DFT results

rev-vdW-DF2 gives C substituting for one Ni atom at a depth of 4.0 Å in Ni/Si-terminated NiSi(111) (axis convention b < a < c, C relaxes away from the substitutional site) a height of the carbon atom over the uppermost atoms of the pristine surface of -3.77 Å, a distance of C from the ideal lattice position of 0.96 Å, a nearest C–Si separation of 1.89 Å, a nearest C–Ni separation of 2.01 Å, a Bader net atomic charge Q(C) of -2.30 e and a Δr_max (host atoms) of 0.60 Å. rev-vdW-DF2 gives C in place of one Si atom in the top plane of the Si-terminated C49-TiSi2(021) surface (axes a < c < b) (remark: the real surface would probably be partly covered by its own adatoms) a height of the carbon atom over the uppermost atoms of the pristine surface of -0.70 Å, a distance of C from the ideal lattice position of 0.72 Å, a nearest C–Si separation of 1.86 Å, a nearest C–Ti separation of 2.18 Å, a Bader net atomic charge Q(C) of -1.86 e and a Δr_max (host atoms) of 0.23 Å. rev-vdW-DF2 gives C in place of one Si atom 4.6 Å below the Si-terminated NiSi2(111) surface (C relaxes off the site) (remark: a whole plane shifted sideways, so it may depend on the slab's size) a height of the carbon atom over the uppermost atoms of the pristine surface of -4.84 Å, a distance of C from the ideal lattice position of 0.96 Å, a nearest C–Si separation of 1.92 Å, a nearest C–Ni separation of 2.14 Å, a Bader net atomic charge Q(C) of -1.49 e and a Δr_max (host atoms) of 0.41 Å. rev-vdW-DF2 predicts that the saddle point for C migration into the Co/Si-terminated (110) surface of CoSi2 (C coverage 1.2 atoms/nm², between the most stable subsurface sites at depths of up to 2.15 Å and 2.15–4.3 Å) has a height of the carbon atom over the uppermost atoms of the pristine surface of -1.08 Å, a nearest C–Co separation of 1.88 Å, a nearest C–Si separation of 1.91 Å and a Bader net atomic charge Q(C) of -1.89 e. rev-vdW-DF2 gives the C/Mo(110) penetration TS (C coverage 1.8 atoms/nm², between the most stable subsurface sites at depths of up to 2.15 Å and 2.15–4.3 Å) a height of the carbon atom over the uppermost atoms of the pristine surface of -2.64 Å, a nearest C–Mo separation of 2.00 Å and a Bader net atomic charge Q(C) of -1.26 e. rev-vdW-DF2 predicts that Si-terminated TaSi2(10-12) with one Ta atom 1.2 Å below the surface replaced by C (C shifts off the site during geometry optimization) (remark: metastable, as the impurity lies lower away from the site) has a height of the carbon atom over the uppermost atoms of the pristine surface of -0.55 Å, a distance of C from the ideal lattice position of 2.18 Å, a nearest C–Si separation of 1.86 Å, a nearest C–Ta separation of 2.13 Å, a Bader net atomic charge Q(C) of -1.96 e and a Δr_max (host atoms) of 1.11 Å. rev-vdW-DF2 gives the Al3Sc(111) slab with one C atom substituted at the Sc site 0.2 Å below its Al/Sc-terminated surface (C shifts off the site during geometry optimization) (remark: metastable, as a structure with a displaced host atom lies lower) a height of the carbon atom over the uppermost atoms of the pristine surface of -1.18 Å, a distance of C from the ideal lattice position of 1.91 Å, a nearest C–Al separation of 1.99 Å, a nearest C–Sc separation of 2.31 Å, a Bader net atomic charge Q(C) of -2.88 e and a Δr_max (host atoms) of 0.17 Å. rev-vdW-DF2 predicts that the transition state for diffusion of C into the Ta(110) surface (1.6 C atoms/nm², between its most stable site on the surface and that up to 2.15 Å deep) has a height of the carbon atom over the uppermost atoms of the pristine surface of -0.33 Å, a nearest C–Ta separation of 2.03 Å and a Bader net atomic charge Q(C) of -1.56 e. rev-vdW-DF2 gives C in place of one Al atom 5.8 Å below the Al-terminated RuAl(100) surface (C relaxes off the site) a height of the carbon atom over the uppermost atoms of the pristine surface of -5.80 Å, a distance of C from the ideal lattice position of 1.14 Å, a nearest C–Ru separation of 2.02 Å, a nearest C–Al separation of 2.11 Å, a Bader net atomic charge Q(C) of -0.84 e and a Δr_max (host atoms) of 0.25 Å. rev-vdW-DF2 predicts that Ru(10-10) with one Ru atom 4.6 Å below the surface replaced by C (C shifts off the site during geometry optimization) has a height of the carbon atom over the uppermost atoms of the pristine surface of -3.92 Å, a distance of C from the ideal lattice position of 1.58 Å, a nearest C–Ru separation of 1.98 Å, a Bader net atomic charge Q(C) of -0.67 e and a Δr_max (host atoms) of 0.10 Å. rev-vdW-DF2 predicts that the transition state for diffusion of C into the Pd(100) surface (1.6 C atoms/nm², between its most stable site on the surface and that up to 2.15 Å deep) has a height of the carbon atom over the uppermost atoms of the pristine surface of -0.99 Å, a nearest C–Pd separation of 1.87 Å and a Bader net atomic charge Q(C) of -0.23 e. rev-vdW-DF2 predicts that C substituting for one Si atom at a depth of 5.0 Å in Si/Ti-terminated TiSi(210) (axes b < c < a) has a height of the carbon atom over the uppermost atoms of the pristine surface of -5.01 Å, a distance of C from the ideal lattice position of 0.09 Å, a nearest C–Si separation of 2.28 Å, a nearest C–Ti separation of 2.32 Å, a Bader net atomic charge Q(C) of -1.66 e and a Δr_max (host atoms) of 0.24 Å. rev-vdW-DF2 gives C-substituted Al3Ti(110) (Al-terminated, one Al → C, site depth 4.0 Å) (C shifts off the site during geometry optimization) a height of the carbon atom over the uppermost atoms of the pristine surface of -2.57 Å, a distance of C from the ideal lattice position of 1.91 Å, a nearest C–Ti separation of 2.01 Å, a nearest C–Al separation of 2.09 Å, a Bader net atomic charge Q(C) of -2.35 e and a Δr_max (host atoms) of 0.18 Å. rev-vdW-DF2 gives substitutional C at the Al site 5.5 Å below the Al-terminated γ-TiAl(110) surface (indexed on the four-atom unit cell, C moves off-site on relaxation) a height of the carbon atom over the uppermost atoms of the pristine surface of -5.51 Å, a distance of C from the ideal lattice position of 2.06 Å, a nearest C–Ti separation of 2.03 Å, a nearest C–Al separation of 2.05 Å, a Bader net atomic charge Q(C) of -2.04 e and a Δr_max (host atoms) of 0.09 Å. rev-vdW-DF2 gives C-substituted NbSi2(10-12) (Si-terminated, one Si → C, site depth 0.4 Å) (C shifts off the site during geometry optimization) a height of the carbon atom over the uppermost atoms of the pristine surface of -1.26 Å, a distance of C from the ideal lattice position of 0.98 Å, a nearest C–Si separation of 2.04 Å, a nearest C–Nb separation of 2.14 Å, a Bader net atomic charge Q(C) of -1.75 e and a Δr_max (host atoms) of 0.13 Å. rev-vdW-DF2 gives C-doped Ti(0001) (one substitutional C in the topmost layer) (C shifts off the site during geometry optimization) (remark: magnetic, but relaxed without spin; a whole plane shifted sideways, so it may depend on the slab's size) a height of the carbon atom over the uppermost atoms of the pristine surface of -0.94 Å, a distance of C from the ideal lattice position of 1.40 Å, a nearest C–Ti separation of 2.09 Å, a Bader net atomic charge Q(C) of -1.89 e and a Δr_max (host atoms) of 0.74 Å. rev-vdW-DF2 gives C at a subsurface interstitial site of W(110) (1.8 C atoms/nm², lowest-energy site 2.15–4.3 Å below the surface) a height of the carbon atom over the uppermost atoms of the pristine surface of -3.24 Å, a nearest C–W separation of 1.97 Å and a Bader net atomic charge Q(C) of -1.54 e. rev-vdW-DF2 gives the saddle point for C migration into the Al/Co-terminated (110) surface of CoAl (C coverage 1.5 atoms/nm², between the most stable subsurface sites at depths of up to 2.15 Å and 2.15–4.3 Å) a height of the carbon atom over the uppermost atoms of the pristine surface of -2.57 Å, a nearest C–Co separation of 1.75 Å, a nearest C–Al separation of 1.94 Å and a Bader net atomic charge Q(C) of -1.64 e. rev-vdW-DF2 predicts that C adsorbed on Nb(110) (1.6 C/nm², most stable site) has a height of the carbon atom over the uppermost atoms of the pristine surface of 0.25 Å, a nearest C–Nb separation of 2.05 Å and a Bader net atomic charge Q(C) of -1.56 e. rev-vdW-DF2 gives C in place of one Si atom 0.4 Å below the Sc-terminated ScSi(010) surface (axes c < a < b) a height of the carbon atom over the uppermost atoms of the pristine surface of -0.87 Å, a distance of C from the ideal lattice position of 0.47 Å, a nearest C–Si separation of 2.10 Å, a Bader net atomic charge Q(C) of -2.11 e and a Δr_max (host atoms) of 0.21 Å. rev-vdW-DF2 predicts that interstitial C in the subsurface of Al/Rh-terminated RhAl(110) (energetically most favourable site up to 2.15 Å into the slab, at 1.3 C atoms per square nanometre) has a height of the carbon atom over the uppermost atoms of the pristine surface of -0.81 Å, a nearest C–Al separation of 1.98 Å, a nearest C–Rh separation of 2.04 Å and a Bader net atomic charge Q(C) of -1.34 e. rev-vdW-DF2 gives the transition-state structure for C diffusing into PtSi(011) (Si termination) (axes b < a < c, 1.3 C atoms/nm², between its most stable site on the surface and that up to 2.37 Å deep) (remark: the saddle leads to a state with a displaced host atom) a height of the carbon atom over the uppermost atoms of the pristine surface of -0.76 Å, a nearest C–Si separation of 1.86 Å, a nearest C–Pt separation of 2.03 Å and a Bader net atomic charge Q(C) of -1.48 e. rev-vdW-DF2 predicts that the C/Ir(100) penetration TS (C coverage 1.7 atoms/nm², between the most stable subsurface sites at depths of up to 2.15 Å and 2.15–4.3 Å) (remark: the real surface reconstructs, unlike this one) has a height of the carbon atom over the uppermost atoms of the pristine surface of -2.31 Å, a nearest C–Ir separation of 1.87 Å and a Bader net atomic charge Q(C) of -0.43 e. rev-vdW-DF2 predicts that C in place of one Zr atom 4.6 Å below the Si-terminated ZrSi2(021) surface (axes c < a < b, C relaxes off the site) has a height of the carbon atom over the uppermost atoms of the pristine surface of -2.92 Å, a distance of C from the ideal lattice position of 1.85 Å, a nearest C–Si separation of 1.85 Å, a nearest C–Zr separation of 2.24 Å, a Bader net atomic charge Q(C) of -2.28 e and a Δr_max (host atoms) of 0.33 Å.